Computed values

When GeSiO4(010) (Cmmm, orthorhombic) (film thickness 6.1 Å) is calculated with PBE+D3(BJ), the ionization energy is 7.9 eV.
When Hg4ZnSeTe4(11-20) (R3m, rhombohedral) (film thickness 6.7 Å) is calculated with r2SCAN, the ionization energy is 5.2 eV.
When a film, in (001) orientation, of lithium nitride hydride (Li4NH) (~10 Å thick) is calculated with PBEsol, the ionization energy is 2.4 eV.
When the (100) surface of zirconium titanate (ZrTiO4) (Pmn2_1, orthorhombic) (film thickness 7.8 Å) is calculated with PBEsol, the ionization energy is 7.4 eV.
We ran HSE06@PBE on alpha-LiSiNO(100) (film thickness 13.0 Å) and found that its ionization energy is 7.0 eV.
We ran PBE+D3(BJ) on the (110) surface of zinc-blende InP (F-43m) (6.2 Å film) and found that its ionization energy is 5.0 eV. In experiments on the (110) surface of InP (F-43m), the ionisation energy is 5.69 eV (zincblende, (110) face, 300 K, photoemission).
We ran PBE on Pb5S4Se(010) (C2/m, monoclinic) (film thickness 6.4 Å) and found that its ionization energy is 4.4 eV.
We ran r2SCAN on MgScGaO4(11-20) (R3m, rhombohedral) (film thickness 6.6 Å) and found that its ionization energy is 6.1 eV.
We ran r2SCAN+D3(BJ) on a two-dimensional structure of Bi2OS2 (P4/nmm, tetragonal) (2-layer slab) and found that its ionization energy is 5.1 eV.
We ran LDA on a two-dimensional structure of β-magnesium dichloride (3-layer slab) and found that its ionization energy is 8.2 eV.
We ran HSE06 on CdHgS2(11-20) (P3m1, trigonal) (film thickness 4.2 Å) and found that its ionization energy is 6.5 eV.
When hexagonal sodium bismuthide(0001) (P6_3/mmc, hexagonal) (film thickness 4.8 Å) is calculated with LDA, the ionization energy is 3.0 eV.
When rutile germania(001) (P4_2/mnm, tetragonal) (film thickness 4.3 Å) is calculated with PBE0@PBE, the ionization energy is 8.7 eV.
When the (11-20) surface of hexagonal Li3P (P63/mmc) (4.2 Å film) is calculated with PBE+D3, the ionization energy is 3.2 eV.
When a two-dimensional structure of In2TeSe (C2/m, monoclinic) (2-layer slab) is calculated with LDA, the ionization energy is 5.3 eV.
We ran SCAN on Cd6Te5Se(10-10) (P31m, trigonal) (film thickness 20.8 Å) and found that its ionization energy is 5.6 eV.
We ran PBE on the (100) surface of scandium tantalate (ScTaO4) (Cmmm, orthorhombic) (film thickness 6.7 Å) and found that its ionization energy is 7.0 eV.
When pyrite-type stannic oxide(001) (film thickness 7.7 Å) is calculated with PBEsol, the ionization energy is 7.3 eV. Experiment gives SnO2 (P42/mnm) an ionisation energy of 7.9 eV.
When MgCd2Zn2Te5(11-20) (R3m, rhombohedral) (film thickness 4.5 Å) is calculated with r2SCAN, the ionization energy is 5.7 eV.
We ran SCAN on Ga3AsSb2(100) (I-4m2, tetragonal) (film thickness 8.5 Å) and found that its ionization energy is 4.7 eV.
When Al substituting for Cr in a sheet of GeCrTe3 (1 in 6) is calculated with rSCAN, the ionization energy is 5.2 eV.
We ran PBEsol on the (110) surface of TiRuTe (F-43m) (6.4 Å film) and found that its ionization energy is 4.0 eV.
We ran HSE06 on the (110) surface of antifluorite K2O (Fm-3m) (11.2 Å film) and found that its ionization energy is 3.2 eV.
We ran optB86b-vdW on Pb2SnS3(010) (P2_1/m, monoclinic) (film thickness 8.4 Å) and found that its ionization energy is 4.8 eV.
When 2H-SiGe(11-20) (9.9 Å slab, dangling bonds saturated with H) is calculated with HSE06@PBE, the ionization energy is 4.9 eV.
When B2CS(11-20) (R3m, rhombohedral) (film thickness 5.8 Å) is calculated with PBEsol, the ionization energy is 4.7 eV.
When the (11-20) surface of Sr2H3I (P-3m1) (10.6 Å film) is calculated with PBE, the ionization energy is 3.6 eV.
When polar orthorhombic zirconium dioxide(100) (film thickness 5.3 Å) is calculated with HSE06@PBE, the ionization energy is 8.5 eV.
When wurtzite gallium(III) nitride(10-10) (P6_3mc, hexagonal) (film thickness 5.5 Å) is calculated with PBEsol, the ionization energy is 5.8 eV. In the lab, GaN (P63mc) shows an ionisation energy of 7.5 eV (p-type; sum of electron affinity and band gap).
We ran LDA on cubic potassium tetrahydroborate(001) (F-43m, cubic) (film thickness 10.0 Å) and found that its ionization energy is 6.7 eV.
When a two-dimensional structure of WSTe (P-3m1, trigonal) (1-layer slab) is calculated with PBE (remark: doubtful), the ionization energy is 5.7 eV.
When a two-dimensional structure of stannous oxide (SnO) (Pmn2_1, orthorhombic) (1-layer slab) is calculated with optB88-vdW, the ionization energy is 5.4 eV. Measurements on SnO (P4/nmm) find an ionisation energy of 4.65 eV (film, p-type, measured in air, photoelectron spectroscopy in air).